DFT results

Ga6PSb3As2 (space group C2) by HSE06 => density 5.262 g/cm³, mean distance to the nearest neighbour 2.495 Å, lattice constant a 13.15 Å, lattice constant b 5.870 Å, lattice constant c 8.316 Å, β of the conventional cell 108.6 °
Hf3Zr3ZnBi2 (space group P31m, trigonal), P(Bi) center, substituted fraction x = 1/12 by PET-MAD-S 1.6 (machine-learned potential) => substitution energy -1.7 eV